CsKH2F4 [I422]
functional: SCAN
remark: doubtful: the cell and its end members may not have kept one structure
energy of mixing from KHF2 and CsHF2 in the I4/mcm structure: 32.34 meV/atom